Calculated properties

C_Si–F complex near the interface between SiO2 and the polar faces of 4H-SiC, 5.8 Å into the 4H-SiC from interface 1, the Si face, (0001), of 4H-SiC against SiO2
functional: r2SCAN
remark: one site in one model; includes a wider rearrangement of the stack; the same calculation in HSE06 missed its lab check
(+3/+1) charge transition level above the VBM of 4H-SiC: 0.49 eV